The recoil ejection of Br from the surface of β-Si3N4(0001) with 6.0 NH2 and 6.0 NH per nm², then modified (NH2 replaced by Br: 0.7 per nm²) (kick along the outward normal to the Br atom, which has 1 Br-Si bond to the surface and lies 0.28 Å below the highest atom, 1.50 nm² cell at 0 K) was studied in r2SCAN molecular dynamics (remark: not checked against measurements; it probably comes clear as an ion, and the cost of making it neutral is counted; from the kinematics of one elastic head-on hit from behind, so not a sputtering threshold), where its incident He ion energy E_i at which T_max reaches the recoil threshold equals 32.0 eV, its incident Ne ion energy E_i at which T_max reaches the recoil threshold equals 9.02 eV, its incident Ar ion energy E_i at which T_max reaches the recoil threshold equals 6.54 eV, its incident Kr ion energy E_i at which T_max reaches the recoil threshold equals 5.81 eV, its incident Xe ion energy E_i at which T_max reaches the recoil threshold equals 6.18 eV and its lowest primary electron energy able to impart the threshold recoil equals 180 keV.